rhombohedral TlLuPo2 [No. 166]; r2SCAN; m_e* 0.40 m0
ZrS2 [R-3m], sheet, 5 layers; N12; m_e* 0.52 m0
WMoS2Te2 [Pm]; r2SCAN+rVV10 (remark: doubtful); m_e* 0.53 m0
rhombohedral Li2KAsBr6 [No. 148]; r2SCAN (remark: doubtful); m_e* 0.98 m0
monoclinic TaCsP2O8 [No. 12]; r2SCAN (remark: doubtful); m_e* 1.26 m0
monoclinic Sc3LuC3 [No. 9]; r2SCAN+SOC; m_e* 0.22 m0
NaRhSe2 [R-3m]; PBEsol; m_e* 0.25 m0
orthorhombic NiCdF4 [No. 65]; vdW-DF2; m_e* 1.37 m0
rhombohedral MoSSe [No. 160]; HSE06+D3; m_e* 0.58 m0
rhombohedral ZrTl2Br6 [No. 148]; LDA; m_e* 1.42 m0
monoclinic In8Cu2Li2As3PS8 [No. 6]; r2SCAN; m_e* 0.09 m0
monoclinic InKCs2F4 [No. 8]; r2SCAN; m_e* 0.75 m0
monoclinic strontium metavanadate (SrV2O6) [No. 12]; MS0 (remark: doubtful); m_e* 2.11 m0
orthorhombic ordered GeS0.25Se0.75 [No. 36], nanosheet, 2 monolayers; LDA; m_e* 0.23 m0
orthorhombic HfBa2OS3 [No. 71]; PBEsol; m_e* 0.56 m0
monoclinic Ga2InTe2Se [No. 8]; r2SCAN+D3(BJ); m_e* 0.22 m0
P2S3 [Pmn21], sheet, 4 layers; rVV10; m_e* 1.47 m0
monoclinic CrVCl4I2 [No. 12]; r2SCAN (remark: not the ground state); m_e* 3.82 m0
rhombohedral Tl4Ca4S4Br3Cl [No. 160]; r2SCAN+rVV10; m_e* 1.15 m0
GeSbTe [Pnna], sheet, 1 layer; r2SCAN+D3(BJ); m_e* 1.37 m0
Os4SiGe3 [R3]; PBEsol; m_e* 1.88 m0
orthorhombic BiBa2Li2Sb [No. 74]; r2SCAN (remark: doubtful); m_e* 0.58 m0
rhombohedral Au3Rb2CsSbAs [No. 160]; PBEsol; m_e* 0.29 m0
rhombohedral PbSnSr8O12 [No. 148]; optPBE-vdW; m_e* 0.47 m0